Within HSE06, on the structure from r2SCAN+U, of the electrons alone, at long wavelengths, VMg4O5 [C2/m] is found to have a refractive index of 1.836 and a birefringence of 0.066.
ZrPbO4 [I41/a] was studied in r2SCAN, of the electrons alone, at long wavelengths, where its refractive index equals 2.457 and its birefringence equals 0.219.
Nb2Ba4O9 [P321] was studied in HSE06, of the electrons alone, at long wavelengths, where its refractive index equals 1.902 and its birefringence equals 0.075.
Y4O4S3 [Cm] was studied in HSE06, of the electrons alone, at long wavelengths, where its refractive index equals 2.298 and its birefringence equals 0.551.
SrK2P4O12 [I-4] was studied in r2SCAN, of the electrons alone, at long wavelengths, where its refractive index equals 1.532 and its birefringence equals 0.020.
ZnCo3Fe8O16 [P1] was studied in HSE06, on the structure from r2SCAN+U, of the electrons alone, at long wavelengths, where its refractive index equals 2.299 and its birefringence equals 0.026.
Within HSE06, on the structure from r2SCAN+U, of the electrons alone, at long wavelengths, NiTeO4 [P2/c] is found to have a refractive index of 2.074 and a birefringence of 0.129.
V4Sr4O11 [C2/m] was studied in HSE06, on the structure from r2SCAN, of the electrons alone, at long wavelengths, where its refractive index equals 2.142 and its birefringence equals 0.147.
monoclinic double perovskite MnNiLu2O6 was studied in HSE06, on the structure from r2SCAN+U, of the electrons alone, at long wavelengths, where its refractive index equals 2.302 and its birefringence equals 0.060.
Within HSE06, on the structure from r2SCAN+U, of the electrons alone, at long wavelengths, FeTiO3 [Cc] is found to have a refractive index of 2.351 and a birefringence of 0.199. When FeTiO3 (ilmenite, R-3) is measured, the refractive index is 2.7 (at 589 nm, in the basal plane).
CuGd2LaO6 [P-1] was studied in HSE06, on the structure from r2SCAN+U, of the electrons alone, at long wavelengths, where its refractive index equals 2.180 and its birefringence equals 0.388.
Within HSE06, on the structure from r2SCAN+U, of the electrons alone, at long wavelengths, CoSb2O6 [P42/mnm] is found to have a refractive index of 2.028 and a birefringence of 0.102.